crystal	symmetry	functional	result
Mg$_3$FeO$_4$	C2/m	r²SCAN+U	D$_{calc}$ 4.19 g/cm^3; energy above the convex hull of competing phases 11 meV per atom
Cd$_2$NiOsO$_6$	P2$_1$/c	DFT-r2SCAN	D$_{calc}$ 8.50 g/cm^3; cohesive energy 4.37 eV atom⁻¹; N(E$_F$) 0.327 per eV per atom
Yb2VO4	Pbca	r²SCAN+U	D$_{calc}$ 8.82 g/cm^3; energy above the convex hull of competing phases -6 meV per atom; N(E$_F$) 1.22 per eV per atom
NHCl$_4$	P$\bar{1}$	r²SCAN+D4	D$_{calc}$ 2.12 g/cm^3
MgAl$_2$S$_4$	I$\bar{4}$	r²SCAN+rVV10	D$_{calc}$ 2.25 g/cm^3; energy above the convex hull of competing phases 22 meV per atom; cohesive energy 4.48 eV atom⁻¹
C15 TiFe2	Fd-3m	DFT-r2SCAN	D$_{calc}$ 6.66 g/cm^3; energy above the convex hull of competing phases -64 meV per atom; cohesive energy 4.89 eV atom⁻¹; N(E$_F$) 0.70 per eV per atom
K$_2$Ra$_2$V$_3$F$_{12}$	I4/mmm	r²SCAN+rVV10	D$_{calc}$ 5.35 g/cm^3; energy above the convex hull of competing phases -9 meV per atom; cohesive energy 5.06 eV atom⁻¹
TiGa	I4$_1$/amd	DFT-r2SCAN	D$_{calc}$ 6.18 g/cm^3; cohesive energy 4.25 eV atom⁻¹; N(E$_F$) 0.36 per eV per atom